Task: estimate the HSE06 result for monoclinic InGa2N2As in #8.
Answer: volume 15.9 Å³ per atom

Q: What does PET-MAD-S 1.6 (machine-learned potential) give for orthorhombic BaSrMg in #74?
A: The volume is 46.7 Å³ per atom.